{"compound": "amorphous In-Zn-O (In:Zn = 1:1) containing one interstitial N2 molecule", "system": "at a site beside a void where it rests at charge 0 as an N2 molecule, with N bonded to Zn at 2.36 Å, and N bonded to Zn at 2.37 Å, Fermi level at the conduction band minimum, against N2 gas", "method": "DD-PBE0", "remark": "a learned potential made the glass; not checked against measurements; without dispersion; one site in one model", "formation energy at charge 0 [eV]": 2.19}
{"compound": "intermediate of the gas-phase ligand exchange RuCp2 + Al(CH3)3 → Ru(CH3)Cp + Al(CH3)2Cp", "system": "singlet, with both the reactant and the product bonds", "method": "ωB97X-D3(BJ)", "distance between the Al and C atoms that become bonded in the reaction [Å]": 2.19, "Al–C Mayer BO (bond made in the reaction)": 0.69}
{"compound": "Chevrel-phase SnMo6S8", "system": "r2SCAN lattice parameters and atomic positions", "method": "r2SCAN + spin-orbit coupling + Boltzmann transport with a constant mean free path", "remark": "not checked against measurements", "transverse ordinary magnetoresistance Δρ/ρ0 (three-axis mean, B × mean free path = 100 T·nm) [%]": 1.6, "transverse ordinary magnetoresistance Δρ/ρ0 (three-axis mean, B × mean free path = 1000 T·nm) [%]": 50, "orbital LMR at B × MFP = 100 T nm (mean of three axes) [%]": 0.91, "orbital LMR at B × MFP = 1000 T nm (mean of three axes) [%]": 21}
{"compound": "gaseous AlBr3(PMe3)", "method": "PBE0-D3(BJ)", "distance from the central Al to the ligand Br atom [Å]": 2.282, "distance from the central Al to the ligand P atom [Å]": 2.395, "intrinsic atomic orbital charge on the central Al [e]": 0.62, "atoms-in-molecules (AIM) charge of the central Al atom [e]": 2.33}
{"compound": "reaction H2O* + O* → 2 OH* on Ni-terminated δ-Ni2Si(100) (axes b < a < c)", "method": "optB88-vdW//rev-vdW-DF2", "remark": "the same calculation in rev-vdW-DF2 missed its lab check", "transition-state energy relative to the separately adsorbed reactants [eV]": 0.32}
{"compound": "amorphous InGaZnO4 (cooled at 270 K/ps)", "system": "O atom (bonded to 2 In and 1 Ga; 2.53 Å from the defect) at interstitial H (charge -1; as H on metal; nearest metals Zn at 1.6 Å, In at 1.8 Å, Zn at 3.0 Å, Ga at 3.2 Å and In at 3.3 Å)", "method": "HSE06 on r2SCAN geometries", "remark": "such values missed their lab check; a learned potential made the glass; usually not the lowest form at this charge; includes a lasting rearrangement of the glass", "oxygen-17 quadrupolar coupling C_Q [MHz]": 6.24}
{"compound": "wurtzite cadmium(II) selenide", "system": "Co_i", "method": "r2SCAN+rVV10 with HSE06 band edges", "remark": "a lower state may be missing; such peaks were too low in GaN", "free-to-bound emission peak (radiative electron capture, initial q = +2) [eV]": 0.71}
{"compound": "O vacancy with 2 added H atoms near the amorphous HfO2/amorphous In3GaZn2O8 interface", "system": "0.5 Å from interface 2 on the amorphous In3GaZn2O8 side", "method": "r²SCAN", "remark": "one site in one model; the passivant doesn't stay bonded at the defect; the defect moves or rebonds away from this site; its depth differs with its charge; this method missed its lab check", "O–H bond length in charge state +4 [Å]": 0.978, "harmonic O-H bond-stretching frequency, q = +4 [cm-1]": 3495, "anharmonic oxygen-hydrogen stretching wavenumber, charge +4 [cm-1]": 3267, "harmonic O–²H stretching frequency, charge state +4 [cm-1]": 2545, "anharmonic fundamental O–²H stretch wavenumber, charge state +4 [cm-1]": 2424}